compound	symmetry	theory	result
Fr2CuBrCl3	I4mm	r2SCAN+rVV10	average QTAIM charge of Fr 0.86 e; average QTAIM charge of Cu 0.98 e; average QTAIM charge of Br -0.64 e; average QTAIM charge of Cl -0.69 e
orthorhombic Mg<sub>3</sub>AuZn<sub>2</sub>	Cmmm	r2SCAN	average QTAIM charge of Mg 1.57 e; average QTAIM charge of Au -2.14 e; average QTAIM charge of Zn -1.29 e
K₂TlCuCl₄ (potassium thallium copper chloride)	Cmcm	r2SCAN+rVV10	average QTAIM charge of K 0.84 e; average QTAIM charge of Tl 0.76 e; average QTAIM charge of Cu 0.61 e; average QTAIM charge of Cl -0.76 e
triclinic Ag<sub>4</sub>InGa<sub>2</sub>	P1	r2SCAN	average QTAIM charge of Ag -0.16 e; average QTAIM charge of In 0.38 e; average QTAIM charge of Ga 0.14 e
orthorhombic MnFeSiO<sub>4</sub>	Pnma	r2SCAN+U	average QTAIM charge of Mn 1.57 e; average QTAIM charge of Fe 1.48 e; average QTAIM charge of Si 3.29 e; average QTAIM charge of O -1.59 e
K2ThF6	P-62m	r2SCAN	average QTAIM charge of K 0.90 e; average QTAIM charge of Th 3.03 e; average QTAIM charge of F -0.80 e
Cs3NpPu3Te8	R-3m	r2SCAN+rVV10	average QTAIM charge of Cs 0.77 e; average QTAIM charge of Np 1.72 e; average QTAIM charge of Pu 1.62 e; average QTAIM charge of Te -1.11 e
triclinic Tl<sub>2</sub>BiAuCl<sub>6</sub>	P1	r2SCAN+rVV10	average QTAIM charge of Tl 0.76 e; average QTAIM charge of Bi 1.72 e; average QTAIM charge of Au 0.34 e; average QTAIM charge of Cl -0.60 e
rhombohedral YMg<sub>2</sub>AgAu<sub>4</sub>	R-3m	r2SCAN	average QTAIM charge of Y 1.84 e; average QTAIM charge of Mg 1.60 e; average QTAIM charge of Ag 0.02 e; average QTAIM charge of Au -1.27 e
NbPd9Sb2	P4/mmm	r2SCAN	average QTAIM charge of Nb 1.54 e; average QTAIM charge of Pd -0.28 e; average QTAIM charge of Sb 0.51 e
tetragonal Cs<sub>2</sub>TlCd<sub>2</sub>Cl<sub>7</sub>	I4/mmm	r2SCAN+rVV10	average QTAIM charge of Cs 0.87 e; average QTAIM charge of Tl 0.82 e; average QTAIM charge of Cd 1.23 e; average QTAIM charge of Cl -0.72 e
MgMn2(BO3)2	R-3	r2SCAN+U	average QTAIM charge of Mg 1.77 e; average QTAIM charge of Mn 1.52 e; average QTAIM charge of B 2.41 e; average QTAIM charge of O -1.61 e
C6H4BrN3O4	P21/c	r2SCAN+rVV10	average QTAIM charge of C 0.23 e; average QTAIM charge of H 0.33 e; average QTAIM charge of O -0.51 e; average QTAIM charge of N -0.21 e; average QTAIM charge of Br -0.01 e
monoclinic C<sub>18</sub>H<sub>24</sub>N<sub>6</sub>NiS<sub>4</sub>	C2	r2SCAN+rVV10	average QTAIM charge of N -0.98 e; average QTAIM charge of H 0.08 e; average QTAIM charge of Ni 0.77 e; average QTAIM charge of C 0.16 e; average QTAIM charge of S 0.07 e
tetragonal Nb<sub>2</sub>Co<sub>2</sub>Pt	P4/mbm	r2SCAN	average QTAIM charge of Nb 1.28 e; average QTAIM charge of Co -0.73 e; average QTAIM charge of Pt -1.10 e
tetragonal Ba<sub>3</sub>Mn<sub>2</sub>O<sub>6</sub>	I4/mmm	r2SCAN+U	average QTAIM charge of Ba 1.53 e; average QTAIM charge of Mn 1.68 e; average QTAIM charge of O -1.33 e
monoclinic C<sub>4</sub>H<sub>3</sub>KN<sub>2</sub>O<sub>4</sub>	C2/c	r2SCAN+rVV10	average QTAIM charge of K 0.90 e; average QTAIM charge of C 0.69 e; average QTAIM charge of O -0.96 e; average QTAIM charge of N -0.02 e; average QTAIM charge of H 0.07 e
monoclinic Co(O<sub>2</sub>)F<sub>2</sub>	P2/c	r2SCAN+U+rVV10	average QTAIM charge of Co 1.54 e; average QTAIM charge of O 0.00 e; average QTAIM charge of F -0.77 e
tetragonal CaYAu<sub>4</sub>Zn<sub>2</sub>	P4/mmm	r2SCAN	average QTAIM charge of Ca 1.40 e; average QTAIM charge of Y 1.81 e; average QTAIM charge of Au -0.96 e; average QTAIM charge of Zn 0.32 e
tetragonal TaW<sub>6</sub>Mo	P4/mmm	r2SCAN	average QTAIM charge of Ta 0.81 e; average QTAIM charge of W -0.16 e; average QTAIM charge of Mo 0.16 e
monoclinic Sr<sub>3</sub>NbO<sub>6</sub>	P2<sub>1</sub>/c	r2SCAN	average QTAIM charge of Sr 1.61 e; average QTAIM charge of Nb 2.87 e; average QTAIM charge of O -1.28 e
Ca6Ag2Zn	Fmmm	r2SCAN	average QTAIM charge of Ca 1.15 e; average QTAIM charge of Ag -2.33 e; average QTAIM charge of Zn -2.22 e
Ag8Ga6Sn	R-3	r2SCAN	average QTAIM charge of Ag -0.18 e; average QTAIM charge of Ga 0.19 e; average QTAIM charge of Sn 0.34 e
Cs2TeAt6	Fm-3m	r2SCAN+rVV10	average QTAIM charge of Cs 0.82 e; average QTAIM charge of Te 0.60 e; average QTAIM charge of At -0.38 e
cubic HfPdAgZn	F-43m	r2SCAN	average QTAIM charge of Hf 1.73 e; average QTAIM charge of Pd -1.13 e; average QTAIM charge of Ag -0.72 e; average QTAIM charge of Zn 0.13 e
monoclinic K<sub>2</sub>H<sub>4</sub>TeO<sub>6</sub>	C2/c	r2SCAN+rVV10	average QTAIM charge of K 0.88 e; average QTAIM charge of H 0.62 e; average QTAIM charge of Te 3.41 e; average QTAIM charge of O -1.28 e
BeSiSb2	I-42d	r2SCAN+rVV10	average QTAIM charge of Be 1.46 e; average QTAIM charge of Si 0.15 e; average QTAIM charge of Sb -0.81 e
monoclinic NaAuBr<sub>4</sub>	P2<sub>1</sub>/c	r2SCAN+rVV10	average QTAIM charge of Na 0.87 e; average QTAIM charge of Au 0.53 e; average QTAIM charge of Br -0.35 e
orthorhombic NaGa(TeO<sub>3</sub>)<sub>2</sub>	Pbca	r2SCAN	average QTAIM charge of Na 0.90 e; average QTAIM charge of Ga 2.04 e; average QTAIM charge of Te 2.36 e; average QTAIM charge of O -1.28 e
orthorhombic In<sub>8</sub>SnBi<sub>2</sub>	Immm	r2SCAN	average QTAIM charge of In 0.11 e; average QTAIM charge of Sn -0.16 e; average QTAIM charge of Bi -0.34 e
orthorhombic HfNb<sub>2</sub>Ga	Cmcm	r2SCAN	average QTAIM charge of Hf 1.29 e; average QTAIM charge of Nb 0.11 e; average QTAIM charge of Ga -1.51 e
orthorhombic SrMg<sub>7</sub>Zn<sub>5</sub>	Imm2	r2SCAN	average QTAIM charge of Sr 1.20 e; average QTAIM charge of Zn -1.77 e